First-principles data

According to r²SCAN, a neutral silver vacancy defect (site 6 of 7) in Pt<sub>5</sub>Ag<sub>7</sub> (Pm) (in the silver-rich limit, using a cell of 36 atoms) has a formation energy E<sub>f</sub> of 1.1 eV.
At the r²SCAN level, a neutral sulfur vacancy defect (next to 3 Nb) in PtNb<sub>2</sub>S<sub>4</sub>Se<sub>2</sub> (C2/m) (pure-element reservoirs, 27-atom supercell) (remark: doubtful: it includes the strain energy of another functional's geometry) shows a formation energy E<sub>f</sub> of 1.9 eV.